{"formula": "MFM capacitor at V = 0 (film: Pca21 Hf0.5Zr0.5O2 (001), both electrodes: TiN (111) with N termination)", "case": "8 cation planes thick, ordered alloy, rock-salt TiN strained to fit the film, abrupt single-domain model, polarization counted from cubic fluorite, with 1/2 H added for each outermost cation at its top interface", "xc": "PBEsol on r2SCAN+rVV10 geometries", "remark": "not checked against measurements; an electrode reconstructed", "difference between the polarities in the two interfaces' mean electron barrier (polarized up minus down) [eV]": 0.11, "energy difference between the polarities (polarized up minus down) [J/m²]": 0.36}